Computed values

| Compound | Symmetry | Theory | Result |
|---|---|---|---|
| Ca₂NiPt₂ | Immm | r2SCAN meta-GGA | resistivity at 300 K (a) 13 μΩ cm; resistivity at 300 K (b) 12 μΩ cm; resistivity at 300 K (c) 22 μΩ cm |
| Sc3AlO | Cmcm | r2SCAN meta-GGA | resistivity at 300 K (a) 19 μΩ cm; resistivity at 300 K (b) 150 μΩ cm; resistivity at 300 K (c) 54 μΩ cm |
| IrIn₂ | Fddd | PBEsol + spin-orbit coupling | resistivity at 300 K (a) 40 μΩ cm; resistivity at 300 K (b) 61 μΩ cm; resistivity at 300 K (c) 65 μΩ cm |
| HfAl₄C₄ | P3̄m1 | PBEsol + spin-orbit coupling | resistivity at 300 K (a) 39 μΩ cm; resistivity at 300 K (c) 1800 μΩ cm |
| La₂PtAuAl₆ | P4mm | PBEsol + spin-orbit coupling | resistivity at 300 K (a) 26 μΩ cm; resistivity at 300 K (c) 41 μΩ cm |
| Tb3Cu4Si4 | Immm | r2SCAN meta-GGA | resistivity at 300 K (a) 14 μΩ cm; resistivity at 300 K (b) 23 μΩ cm; resistivity at 300 K (c) 35 μΩ cm |
| ScAu2 | I4/mmm | r2SCAN meta-GGA | resistivity at 300 K (a) 9.6 μΩ cm; resistivity at 300 K (c) 11 μΩ cm |
| YScPd | Pnma | r2SCAN meta-GGA | resistivity at 300 K (a) 190 μΩ cm; resistivity at 300 K (b) 75 μΩ cm; resistivity at 300 K (c) 130 μΩ cm |
| ZrCu₂Zn₃ | P6/mmm | r2SCAN meta-GGA | resistivity at 300 K (a) 33 μΩ cm; resistivity at 300 K (c) 18 μΩ cm |
| LaPd2In | P63/mmc | r2SCAN meta-GGA | resistivity at 300 K (a) 16 μΩ cm; resistivity at 300 K (c) 41 μΩ cm |
| Sc₃NiPd₂ | P4/mmm | r2SCAN meta-GGA | resistivity at 300 K (a) 11 μΩ cm; resistivity at 300 K (c) 12 μΩ cm |
| ScPt₅Si | P4/mmm | PBEsol + spin-orbit coupling | resistivity at 300 K (a) 12 μΩ cm; resistivity at 300 K (c) 22 μΩ cm |
| ThNiIn | P-62m | PBEsol + spin-orbit coupling | resistivity at 300 K (a) 76 μΩ cm; resistivity at 300 K (c) 40 μΩ cm |
| Pt2Te | P63/mmc | r2SCAN meta-GGA | resistivity at 300 K (a) 18 μΩ cm; resistivity at 300 K (c) 12 μΩ cm |